r²SCAN+rVV10 with HSE06 band edges gives a substitutional Ag impurity at the Cd site in wurtzite cadmium selenide in P63mc, no. 186 (with the pure elements as reservoirs) (remark: not checked against measurements) an E_form (EF at midgap) of 1.95 eV and a favored charge state for the Fermi level at the gap center of -1 e.

HSE06 gives a substitutional Ag impurity at the Si site in disilicon dinitride oxide (Si2ON2) in Cmc21, no. 36 (with the pure elements as reservoirs) (remark: not checked against measurements) an E_form (EF at midgap) of 9.27 eV, a favored charge state for the Fermi level at the gap center of -2 e, a defect formation energy at the valence band maximum (q = +1) of 11.27 eV, a defect formation energy at the valence band maximum (q = 0) of 11.68 eV, a defect formation energy at the valence band maximum (q = -1) of 13.15 eV and a defect formation energy at the valence band maximum (q = -2) of 15.87 eV.

HSE06 predicts that a substitutional P impurity at the Al site in aluminum arsenide (AlAs) (with the pure elements as reservoirs) (remark: not checked against measurements) has an E_form (EF at midgap) of 3.00 eV, a favored charge state for the Fermi level at the gap center of 1 e, a defect formation energy at the valence band maximum (q = +2) of 1.12 eV, a defect formation energy at the valence band maximum (q = +1) of 1.96 eV, a defect formation energy at the valence band maximum (q = 0) of 3.20 eV and a defect formation energy at the valence band maximum (q = -1) of 5.14 eV.

r²SCAN with HSE06 band edges gives a substitutional H impurity at the O site in ferroelectric orthorhombic zirconium dioxide (on the 4a site with 3 Zr + 1 O neighbours at a mean 2.23 Å, with the pure elements as reservoirs) (remark: not checked against measurements) an E_form (EF at midgap) of 3.87 eV and a favored charge state for the Fermi level at the gap center of 1 e.

rev-vdW-DF2 with HSE06 band edges gives O on N's site in wurtzite GaN in P63mc (with the pure elements as reservoirs) (remark: not checked against measurements) an E_form (EF at midgap) of -2.45 eV and a favored charge state for the Fermi level at the gap center of 1 e.

rev-vdW-DF2 with HSE06 band edges gives a substitutional In impurity at the Ga site in gallium antimonide (GaSb) (with the pure elements as reservoirs) (remark: an unsure finite-size correction; not checked against measurements) an E_form (EF at midgap) of 0.36 eV and a favored charge state for the Fermi level at the gap center of 0.00 e.

HSE06 gives a substitutional Cl impurity at the S site in 3R-molybdenum disulphide in R3m, no. 160 (on the 3a site with 3 Mo neighbours at a mean 2.40 Å, with the pure elements as reservoirs) (remark: not checked against measurements) an E_form (EF at midgap) of 1.12 eV, a favored charge state for the Fermi level at the gap center of 1 e, a defect formation energy at the valence band maximum (q = +1) of 0.45 eV, a defect formation energy at the valence band maximum (q = 0) of 1.30 eV and a defect formation energy at the valence band maximum (q = -1) of 2.60 eV.

rev-vdW-DF2 with HSE06 band edges predicts that a substitutional Ti impurity at the Si site in 4H-silicon carbide (on the 2a site with 4 C neighbours at a mean 1.88 Å, with the pure elements as reservoirs) (remark: not checked against measurements) has an E_form (EF at midgap) of 1.14 eV and a favored charge state for the Fermi level at the gap center of 0.00 e.

HSE06 predicts that a substitutional P impurity at the Sb site in rhombohedral antimony(III) telluride in R-3m, no. 166 (with the pure elements as reservoirs) (remark: an unsure finite-size correction; not checked against measurements) has an E_form (EF at midgap) of 0.88 eV, a favored charge state for the Fermi level at the gap center of 0.00 e and a defect formation energy at the valence band maximum (q = 0) of 0.88 eV.

HSE06 predicts that interstitial H in cuprite copper(I) oxide (with the pure elements as reservoirs) (remark: not checked against measurements) has an E_form (EF at midgap) of 1.36 eV, a favored charge state for the Fermi level at the gap center of 0.00 e, a defect formation energy at the valence band maximum (q = +1) of 0.98 eV, a defect formation energy at the valence band maximum (q = 0) of 1.36 eV and a defect formation energy at the valence band maximum (q = -1) of 2.95 eV.

r²SCAN with HSE06 band edges predicts that Sb on Si's site in GeSi3 in P-4m2 (an ordered alloy, on the 2g site with 2 Si + 2 Ge neighbours at a mean 2.38 Å, with the pure elements as reservoirs) (remark: not checked against measurements) has an E_form (EF at midgap) of 0.61 eV and a favored charge state for the Fermi level at the gap center of 1 e.

r²SCAN with HSE06 band edges gives a substitutional In impurity at the Si site in α-silicon nitride (on the 6c site with 4 N neighbours at a mean 1.74 Å, with the pure elements as reservoirs) (remark: not converged with the cell's size; not checked against measurements) an E_form (EF at midgap) of 4.01 eV and a favored charge state for the Fermi level at the gap center of -1 e.